Computed values

Calculations on cubic InSnAs (F-43m) with LDA yield a cell volume per atom of 28 Å³/atom.
Calculations on CGe2Si5 (I-42m) with HISS yield a cell volume per atom of 17 Å³/atom.
Calculations on triclinic Al4Te3SeAt4 (P1) (pressurized to 0.5 GPa) with rVV10 yield a cell volume per atom of 36 Å³/atom.
Calculations on monoclinic OsHBr6 (C2/m) (pressurized to 2 GPa) with r²SCAN+D3(BJ) yield a cell volume per atom of 24 Å³/atom.
Calculations on trigonal RbPbTlBr6 (P312) with PBEsol+D3 (remark: doubtful: it relaxed to a cell whose proportions differ from the given one's by over 8%) yield a cell volume per atom of 36 Å³/atom.
With HSE06, we obtain for rhombohedral MoPd4 (R-3m) a cell volume per atom of 15 Å³/atom.
Calculations on SnPbSi2CGe3 (Cm) with HISS yield a cell volume per atom of 22 Å³/atom.
With MS2, we obtain for InAl4P4As (R3m) a cell volume per atom of 22 Å³/atom.
Calculations on monoclinic ZnAl3 (C2/m) with BEEF-vdW yield a cell volume per atom of 16 Å³/atom.
Calculations on monoclinic PtCoCuAl2 (Cm) with r2SCAN yield a cell volume per atom of 14 Å³/atom.
Calculations on monoclinic Na2Li2Zn2Se3S (Cm) with PBEsol yield a cell volume per atom of 20 Å³/atom.
With HSE06, we obtain for triclinic Nb4Mo (P-1) a cell volume per atom of 17 Å³/atom.